At the DFT-HSE06 level, an As dangling bond (backed by one Al, one Ga and one In) with added OH near the interface of Al2O3 on As-terminated In0.5Ga0.5As(001) (0.8 Å inside In0.5Ga0.5As from interface 2, where its bottom As-terminated (001) surface meets Al2O3) (remark: one site in one model; a lower structure may be missing; the passivant also bonds to other atoms; the passivant doesn't stay bonded at the defect; the defect moves or rebonds away from this site; a nearby site is lower; a lower state of another sort isn't counted; this method missed its lab check) shows a transition level above valence band of In0.5Ga0.5As (0/-1) of 0.14 eV.